DFT results

[RPBE on r2SCAN+rVV10 geometries] shorted Hf0.5Zr0.5O2-based FeCAP (Pca21 phase, (111) orientation) with Pt(111) electrodes, 6 cation planes thick, ordered alloy, fcc Pt strained to fit the film, abrupt single-domain model, polarization counted from cubic fluorite, with 1/2 O added for each outermost cation at its top interface (remark: not checked against measurements; an electrode reconstructed): average electron barrier of the two contacts, poled up minus poled down = 0.28 eV, areal energy difference ΔE/A (polarised up minus polarised down) = -0.54 J/m²
[TASK on r2SCAN+rVV10 geometries] short-circuited W(110)/wurtzite Al0.67Sc0.33N(0001)/W(110) capacitor, 8 cation planes thick, ordered alloy with zigzag chains of the rarer cation, bcc W strained to fit the film, abrupt single-domain model, with 1/3 N removed for each outermost cation at its top interface (remark: not checked against measurements): average electron barrier of the two contacts, poled up minus poled down = -0.17 eV
[PBEsol on r2SCAN+rVV10 geometries] ferroelectric o-phase (Pca21) Hf0.5Zr0.5O2 (001) layer between two grounded Mo (110) contacts, 8 cation planes thick, ordered alloy, bcc Mo strained to fit the film, abrupt single-domain model, polarization counted from cubic fluorite, with Hf in place of all the outermost cations at its top interface (remark: not checked against measurements): average electron barrier of the two contacts, poled up minus poled down = -0.04 eV, areal energy difference ΔE/A (polarised up minus polarised down) = 0.00 J/m²